Calculated properties

Calculations on an O atom (bonded to 3 In; 3.05 Å from the defect) at interstitial H (charge +1; as a hydroxyl; nearest metals Zn at 2.4 Å, Ga at 2.5 Å, Ga at 2.6 Å, In at 2.8 Å and In at 3.0 Å) in amorphous InGaZnO4 of low density (4.75 g/cm³) with DFT-r2SCAN (remark: such values missed their lab check; a learned potential made the glass; includes a lasting rearrangement of the glass) yield a NQCC C_Q for ¹⁷O of 5.59 MHz and an asymmetry parameter η of the electric field gradient tensor of 0.42.